AFQMC on the volume (against r2SCAN+rVV10) gives RbAlF4 [P4/mmm, tetragonal] a relative AFQMC correction to the equilibrium volume of 2.1 %.
AFQMC on the volume (against r2SCAN+rVV10) gives NaAlF4 [Cmcm, orthorhombic] a relative AFQMC correction to the equilibrium volume of 2.4 %.
AFQMC on the volume (against r2SCAN+rVV10) predicts that KLiTe [P4/nmm] has a relative AFQMC correction to the equilibrium volume of 0.0 %.
AFQMC on the volume (against r2SCAN) gives double perovskite NaBa2IO6 a relative AFQMC correction to the equilibrium volume of -1.4 %.
AFQMC on the volume (against r2SCAN+rVV10) gives magnesite (MgCO3) [R-3c, rhombohedral] a relative AFQMC correction to the equilibrium volume of 1.1 %.
AFQMC on the volume (against r2SCAN) gives θ-Al2O3 [C2/m, monoclinic] a relative AFQMC correction to the equilibrium volume of 0.9 %.
AFQMC on the volume (against r2SCAN+rVV10) gives K2NaAlAs2 [Ibam] a relative AFQMC correction to the equilibrium volume of 1.3 %.